* β-Mn$_2$V$_2$O$_7$ (C2/m), (100) biaxial strain, ε = +3%: SCAN magnetic moment per atom 0.9 μ_B/atom